DFT-r2SCAN gives HfOZr (space group #156) a volume of 15.7 Å³/atom.
an estimate of Ce³⁺'s light (r2SCAN+U ΔSCF and a learned potential's force constants) predicts that BaSeO3 (space group P21/m) has an estimated Stokes shift of Ce³⁺ of 0.40 eV and an estimated width of each of Ce³⁺'s two emission bands at 300 K of 249 meV.
DFT-r2SCAN predicts that neutral v_{Ni} in CaF2-type NiSi2 (under nickel-rich conditions) has a formation energy of 2.59 eV.
DFT-r2SCAN predicts that ZnMoO4 (space group P-1) has a magnetic moment of 0.00 μB/atom.